formula	symmetry	case	functional	remark	result
fluorine-passivated Si(100)-2×1 surface with a single F on every dimer atom	-	I atom (bonded to Si of the surface) of reacted SiH2I2 (split into FH2ISi (with F from the slab, with no bond to the surface) and I (on Si)), θ = 0.85 nm⁻²	r2SCAN on r2SCAN+rVV10 geometries	other products may be lower	Bader charge of I (ground state) -0.47 e; Bader charge of I (with the core hole, counting its charge) 0.12 e; adsorbate's gain of Bader electrons with the core hole (which overstates the charge transfer) 0.37
Pd	Fm-3m	I at a vacancy trap site, nearest neighbors of I: 12 Pd	DFT (r2SCAN)	run without spin, though r2SCAN would give the crystal moments	Bader charge of I 0.28 e; Bader volume of I 18.7 Å³
Mo(110) (clean surface)	-	I atom (bonded to 3 Mo of the surface) of reacted TiI4 (split into I3Ti (on Mo) and I (on Mo)), θ = 0.89 nm⁻²	r2SCAN on r2SCAN+rVV10 geometries	other products may be lower	Bader charge of I (ground state) -0.48 e; Bader charge of I (with the core hole, counting its charge) -0.10 e; adsorbate's gain of Bader electrons with the core hole (which overstates the charge transfer) 0.68
clean (100)-oriented TiN surface	-	I atom (bonded to Ti of the surface) of the adsorbed product of the step SiH2I2 → SiH2I* + I*, θ = 0.86 nm⁻²	r2SCAN on r2SCAN+rVV10 geometries	the program warned about the relaxation's electronic state; the product may have lower forms	Bader charge of I (ground state) -0.63 e; Bader charge of I (with the core hole, counting its charge) 0.00 e; adsorbate's gain of Bader electrons with the core hole (which overstates the charge transfer) 0.46
Si0.5Ge0.5(100) with OH and H coadsorbed at the Si and Ge sites, respectively, of every dimer, on alternate sides of the row	-	I atom (bonded to Si of the surface) of reacted SiH2I2 (split into H2ISi (on Ge) and I (on Si)), θ = 0.82 nm⁻²	r2SCAN on r2SCAN+rVV10 geometries	one random arrangement of the alloy; other products may be lower	Bader charge of I (ground state) -0.56 e; Bader charge of I (with the core hole, counting its charge) 0.06 e; adsorbate's gain of Bader electrons with the core hole (which overstates the charge transfer) 0.31
clean (110)-oriented GaAs surface	-	I atom (in H2ISi; bonded to Si) of reacted SiH2I2 (split into H2ISi (on As) and I (on Ga)), θ = 0.74 nm⁻²	r2SCAN on r2SCAN+rVV10 geometries	other products may be lower	Bader charge of I (ground state) -0.49 e; Bader charge of I (with the core hole, counting its charge) 0.09 e; adsorbate's gain of Bader electrons with the core hole (which overstates the charge transfer) 0.41
wurtzite ZnO(10-10) bearing 11.9 F per nm² after fluorination	-	I atom (bonded to 2 Zn of the surface) of reacted SiH2I2 (split into FH2ISi (with F from the slab, with no bond to the surface) and I (on Zn)), θ = 0.75 nm⁻²	r2SCAN on r2SCAN+rVV10 geometries	the surface is metastable, as it has a lower form; other products may be lower	Bader charge of I (ground state) -0.30 e; Bader charge of I (with the core hole, counting its charge) 0.23 e; adsorbate's gain of Bader electrons with the core hole (which overstates the charge transfer) 0.43